| Compound | Space group | Method | Remark | Alloy formation enthalpy from the I-4m2 parent compounds ZrWCoSi2 and ZrVCoSi2 [meV per atom] |
|---|---|---|---|---|
| Co2WVZr2Si4 | C222 | AM05 | doubtful: it includes the strain energy of another functional's geometry | -1.058 |